- In$_2$GeSiO$_7$ [Cm], +3.6% biaxial strain parallel to (001): GW (G₀W₀@PBE) computed smallest direct gap 3.916 eV
- BiVSe4 [Cmcm]: r2SCAN meta-GGA theoretical density 5.089 g/cc, mean nearest-neighbor separation 2.343 Å, unit-cell parameter a 9.256 Å, b 8.149 Å, unit-cell edge length c 9.964 Å, mean bond length between the V site and its 4 nearest neighbours 2.278 Å
- trigonal Hg3SSeTe [P3m1]: RPBE formation energy from the elements -0.07 eV per atom
- Hf$_3$CN$_2$ [C2/m], ordered C2/m structure with 44% unlike-atom pairs: r2SCAN meta-GGA cell volume per atom 11.8 Å³/atom
- Fe$_5$Co$_2$MnNi$_2$ [P4/mmm]: DFT (PBE) total magnetic moment per atom 1.92 μB per atom
- CaMgAsI [Pmm2], +3% biaxial strain parallel to (001): DFT (PBEsol) (remark: without LO-TO splitting) highest-frequency Γ mode without LO–TO splitting 321 cm⁻¹
- In$_3$Al$_2$P$_2$As$_3$ [R3m]: DFT (PBEsol) harmonic average of the effective mass of holes over crystal directions 0.147 m_0
- AgInO$_3$ [R3m]: r2SCAN meta-GGA (remark: doubtful: it includes the strain energy of another functional's geometry) formation energy from the elements -0.84 eV per atom